First-principles data

According to ωB97X-D3(BJ), gaseous ZnCl2(OMe2)⁻ (doublet, in loosely held pieces, anion of: dichloro(dimethyl ether)zinc) has a smallest Zn–Cl separation of 2.281 Å and a zinc–oxygen distance of 5.226 Å.